Simulation summary

With r2SCAN+D3(BJ)-ATM, we obtain for tetragonal CuIn2AsS2 (No. 119) a computed bandgap energy of 0.00 eV.
Measurements on unstrained In (I4/mmm) find a band gap of 0 eV (a metal, no gap). Calculations on In (I4/mmm) (-1.5% biaxial strain in the (100) plane) with HISS yield a computed bandgap energy of 0.00 eV.
Calculations on orthorhombic In4PAsSb2 (No. 25) (6 GPa) with r2SCANh yield a computed bandgap energy of 0.97 eV.
Calculations on SrMgPdSn2 (F222) with HISS yield a computed bandgap energy of 0.00 eV.
With rMGGAC, we obtain for SrCdO2 (Pnma) a computed bandgap energy of 1.42 eV.
With DFT-HSE06, we obtain for monoclinic Ge5SSeTe3 (No. 8) (biaxial ε∥ = -1%, (001) plane) a computed bandgap energy of 0.78 eV.
Calculations on monoclinic La5Lu3O12 (No. 6) with DFT-PBEsol yield a computed bandgap energy of 2.20 eV.
Calculations on TaRh2 (Cmmm) with HSE12 yield a computed bandgap energy of 0.00 eV.
With HSE03+SOC, we obtain for rhombohedral InGa2BP4 (No. 160) a computed bandgap energy of 0.65 eV.
Calculations on Ge2S3 (C2/m) with DFT-HSE06 yield a computed bandgap energy of 0.00 eV.
Calculations on monoclinic Bi2SO6 (No. 15) with DFT (LDA) yield a computed bandgap energy of 2.59 eV.
Experiment gives unstrained Ga0.25Al0.75As (alloy, F-43m) a band gap of 2.0 eV (300 K, indirect, Schottky barrier photoresponse). With DFT-HSE06, we obtain for cubic ordered Ga0.25Al0.75As (No. 215) (under biaxial strain of +3% in the (001) plane, other dimensions fixed) a computed bandgap energy of 1.60 eV.
With evGW0@PBEsol, we obtain for monoclinic AlIn2B2As5 (No. 8) a computed bandgap energy of 0.81 eV.
When unstrained MgTiO3 (R-3) is measured, the band gap is 3.7 eV (298 K). Calculations on LiNbO3-type MgTiO3 (R3c) (-1% uniaxial strain along [11-20]) with PBEsol+DMFT yield a computed bandgap energy of 4.76 eV.
With B3LYP, we obtain for trigonal MgPb2Se3 (No. 164) (biaxial ε∥ = -2.4%, (0001) plane) a computed bandgap energy of 0.97 eV.
Calculations on Au3O2 (R-3m) with DFT (LDA) yield a computed bandgap energy of 0.00 eV.
With DFT-HSE06, we obtain for tetragonal Cu2GaBS4 (No. 121) a computed bandgap energy of 1.89 eV.
With DFT-r2SCAN, we obtain for monoclinic Tl2HfBr6 (No. 12) a computed bandgap energy of 3.37 eV.
Calculations on orthorhombic LaSrPdAg (No. 38) with DFT-HSE06 yield a computed bandgap energy of 0.00 eV.
With DFT-r2SCAN, we obtain for SnGe (P-6m2) (-1% uniaxial strain along [0001]) a computed bandgap energy of 0.00 eV.
Calculations on PtAg2Cu3 (P2/m) with HISS yield a computed bandgap energy of 0.00 eV.
With DFT-HSE06, we obtain for orthorhombic ScGaAl2N4 (No. 65) (8 GPa) a computed bandgap energy of 3.47 eV.
Calculations on rhombohedral SnZrF6 (No. 148) with evGW0@r2SCAN yield a computed bandgap energy of 7.85 eV.
As measured, unstrained Lu2S3 (corundum, R-3c) has a band gap of 3.18 eV. With HSE06+D3(BJ), we obtain for orthorhombic Lu2S3 (No. 62) (using the Sb2S3 cell parameters) a computed bandgap energy of 2.18 eV.